Calculated properties

r²SCAN+rVV10 gives In8AsP7 in #6 a calculated bandgap of 0.96 eV.
r2SCAN predicts that PbSn3O8 in #113 has a ΔH_f of -1.63 eV atom⁻¹.
r2SCAN gives Mg2TaN3 in #15 a bulk modulus of 159 GPa.
r²SCAN+D4 gives Li4Pt(C6H4O2N)(C6H4O3N)3·4H2O in #1 a magnetic moment of 0.00 μB per atom.
r2SCAN predicts that Sr3SbBr3 in #11 has an atomic volume of 38.2 Å^3/atom.
HSEsol gives PdAu2O4 in #70 an atomic volume of 13.1 Å^3/atom.
PBEsol predicts that La2BC in #12 has a magnetic moment of 0.00 μB per atom.
r²SCAN+rVV10 predicts that the MgPt3(116) surface in #139 has an electron work function of 4.86 eV.